According to HSE06 (partly with r²SCAN force constants) + T-matrix and Boltzmann transport, In$_{\mathrm{C}}$ in cubic diamond (C) (charge -1, no free-carrier scattering) (remark: the same calculation in r2SCAN missed its lab check on dopants that give free carriers; from a small supercell, whose images affect the defect strongly) has a defect concentration giving Δκ$_{L}$/κ$_{L}$,0 = −10% at 300 K of 1.1e+18 cm⁻³ and a defect concentration giving Δκ$_{L}$/κ$_{L}$,0 = −50% at 300 K of 1.7e+19 cm⁻³.
At the PBEsol (partly with r²SCAN force constants) + T-matrix and Boltzmann transport level, Fe$_{\mathrm{i}}$ in bixbyite In$_{2}$O$_{3}$ (Ia-3) (charge +3, 5 unpaired electrons, no free-carrier scattering) (remark: the same calculation in r2SCAN missed its lab check on dopants that give free carriers; the defect's scattering is probably a little low; leaves out scattering by the defect's spin or reorientation; rough, as an atom is too loosely held to be harmonic) shows a defect concentration giving Δκ$_{L}$/κ$_{L}$,0 = −10% at 300 K of 3.7e+18 cm⁻³ and a defect concentration giving Δκ$_{L}$/κ$_{L}$,0 = −50% at 300 K of 7.9e+19 cm⁻³.
At the PBEsol (partly with r²SCAN force constants) + T-matrix and Boltzmann transport level, P$_{\mathrm{Mg}}$ in B1 MgO (charge +1, no free-carrier scattering) (remark: the same calculation in r2SCAN missed its lab check on dopants that give free carriers; the defect's scattering is probably a little low) shows a defect concentration giving Δκ$_{L}$/κ$_{L}$,0 = −10% at 300 K of 2.9e+19 cm⁻³ and a defect concentration giving Δκ$_{L}$/κ$_{L}$,0 = −50% at 300 K of 5e+20 cm⁻³.
At the r²SCAN + T-matrix and Boltzmann transport level, H$_{\mathrm{N}}$ in wurtzite AlN (charge +2, no free-carrier scattering, averaged over directions) (remark: this method missed its lab check on dopants that give free carriers; the defect's scattering is probably a little low) shows a defect concentration giving Δκ$_{L}$/κ$_{L}$,0 = −10% at 300 K of 5.6e+18 cm⁻³ and a defect concentration giving Δκ$_{L}$/κ$_{L}$,0 = −50% at 300 K of 8.8e+19 cm⁻³.